According to r2SCAN+rVV10, TiTc (110) (Pm-3m)/TmAu (110) (Pm-3m) has a work of separation of 3.27 J/m², a shortest distance across of 2.80 Å and a contact potential of 1.05 eV.
At the r2SCAN+rVV10 level, In (001) (I4/mmm)/CdTe (100) (F-43m) (remark: this method failed a lab check: work of separation) shows a work of separation of 0.47 J/m².
According to r2SCAN+rVV10, CaBr2 (010) (Pnnm)/ZnSiAs2 (110) (I-42d) has a work of separation of 0.45 J/m², a shortest distance across of 2.34 Å and an interface dipole of 0.04 eV.
According to r2SCAN+rVV10, Sr2ZnN2 (001) (I4/mmm)/Ca4Al6O13 (100) (I-43m) has a work of separation of 1.52 J/m², a shortest distance across of 1.81 Å and an interface dipole of -0.06 eV.